At the r2SCAN+rVV10 level, hexagonal LiF·3H2O (P6_322) shows an enthalpy of formation of -1.42 eV/atom. According to r²SCAN, hexagonal MnSe (P6_422) has an enthalpy of formation of -0.83 eV/atom. Experiment gives MnSe (α, Fm-3m) a formation enthalpy of -177.9 kJ/mol (298 K). According to r2SCAN+rVV10, BaZnS2 (P3m1) has an enthalpy of formation of -1.44 eV/atom. According to r2SCAN+U, orthorhombic CoPrO3 (Pnma) has an enthalpy of formation of -2.48 eV/atom.